compound  system  functional  remark  adsorption energy before reaction (negative if bound) [eV]  reaction energy (from the separated reactants to the separated products) [eV]  reaction energy (from the separated reactants to the separated products, at the best site found) [eV]  reaction energy (from the separated reactants to the adsorbed products, before desorption) [eV]  desorption energy of the gaseous product [eV]
α-cristobalite SiO2(101) with 4.9 single silanols per nm²  reaction O-SiI3* + NH3 → O-SiI2(NH2)* + HI (co-reactant's ligand exchange; following O-H* + SiI4 → O-SiI3* + HI; the grafted Si is bonded to one O of the surface), 1.63 nm² cell  RPBE//r²SCAN+rVV10  not checked against measurements  -0.18  -0.03  -0.10  0.00  -0.03